First-principles data

## AlSi3 (P-6m2)
DFT (PBE) results
E_f: 0.38 eV/atom

## HfSc3 (P-6m2)
DFT (PBEsol) results
average volume per atom: 23.0 Å³ per atom